According to DFT (r2SCAN), orthorhombic BaO3Zn2 (Immm) has a per-axis rms displacement of Ba atoms from equilibrium at 0 K of 0.037 Å, a per-axis rms displacement of Zn atoms from equilibrium at 0 K of 0.041 Å and a per-axis rms displacement of O atoms from equilibrium at 0 K of 0.060 Å. According to DFT (r2SCAN), Ti5B6 (Cmmm) has an average phonon frequency of the Ti atoms of 292 cm⁻¹ and an average phonon frequency of the B atoms of 602 cm⁻¹. At the DFT (r2SCAN) level, rhombohedral AlCr3Se8Zn2 (R-3m) shows a highest phonon frequency ω_max of 350 cm⁻¹, a highest Γ-point LO phonon wavenumber of 345 cm⁻¹, a phonon band centre of 181 cm⁻¹, a Debye characteristic temperature from the first moment of the phonon spectrum of 347 K, a maximum phonon gap width Δω_max of 0 cm⁻¹ and a zero-point energy of 33.7 meV atom⁻¹. At the r2SCAN+rVV10 level, monoclinic AsBi3S6 (P21/m) shows a volume per atom of 25.7 Å^3/atom. According to r2SCAN+rVV10, HgCdTeSe (R3m) has a volume per atom of 31.6 Å^3/atom. According to DFT (r2SCAN), trigonal Cr2Se3 (P-31c) (600 K) has a size of cubic forces relative to harmonic forces in per cent for classical thermal motion of 25 and a percentage of the inverse lifetime of heat-carrying phonons due to four-phonon collisions of 7. According to HSE06+SOC, orthorhombic Ba2O3Pt (Immm) has an intrinsic σ/τ at 900 K of 0.00068 ×10¹⁸ per Ω m s. According to DFT (r2SCAN), tetragonal B2CPd2Y (I4/mmm) has a formation energy from the elements of -0.55 eV/atom. According to DFT (r2SCAN), orthorhombic CuHoS2 (Pnma) has a frequency of the strongest IR mode of 194 cm⁻¹, an intensity of the strongest infrared line of 513 km/mol, an IR intensity summed over all modes of 1446 km/mol and a highest infrared-active longitudinal optical mode frequency of 370 cm⁻¹. According to HSE06+SOC, antiperovskite InNNi3 has a Seebeck coefficient S of the undoped material at 300 K of 8 uV/K, a Seebeck coefficient S of the undoped material at 600 K of 15 uV/K and a Seebeck coefficient S of the undoped material at 900 K of 20 uV/K. At the DFT (r2SCAN) level, L12 LaPd3 (Pm-3m) shows a Drude plasma energy of 4.6 eV, an RMS Fermi speed of 0.81 ×10⁶ m/s, a sum of the spin-up and spin-down DOS at the Fermi energy of 0.23 per eV per atom, a λep of 0.13, a λtr of 0.15 and a phonon energy at which the cumulative transport electron-phonon coupling reaches half its total of 11 meV. At the HSE06+SOC level, conduction electrons in monoclinic S5SeSr6 (C2/m) shows a Seebeck coefficient S at T = 300 K and doping concentration 1e+18 cm⁻³ of -494 uV/K, a Seebeck coefficient S at T = 300 K and doping concentration 1e+19 cm⁻³ of -298 uV/K, a Seebeck coefficient S at T = 300 K and doping concentration 1e+20 cm⁻³ of -122 uV/K and a Seebeck coefficient S at T = 300 K and doping concentration 1e+21 cm⁻³ of -29 uV/K. According to DFT (r2SCAN), triclinic AsBaBiO5 (P-1) (300 K) has a frequency ω at which the normalized cumulative κL reaches 50% of 34 cm⁻¹ and a frequency ω at which the normalized cumulative κL reaches 90% of 166 cm⁻¹. According to r2SCAN+U and HSE06, monoclinic Co2O7PV (Cm) has a highest infrared-active longitudinal optical mode frequency of 1155 cm⁻¹. According to DFT (r2SCAN), monoclinic AsCaP (Pm) has an average on-site force constant of Ca of 77 N/m, an average on-site force constant of As of 127 N/m and an average on-site force constant of P of 119 N/m. At the DFT (r2SCAN) level, rhombohedral BiO3Sc (R3m) shows a single-crystal elastic constant C11 of 187 GPa, a single-crystal elastic constant C12 of 83.0 GPa, a single-crystal elastic constant C13 of 41.9 GPa, a single-crystal elastic constant C33 of 133 GPa, a single-crystal elastic constant C44 of 28.7 GPa and a single-crystal elastic constant C14 of -6.9 GPa.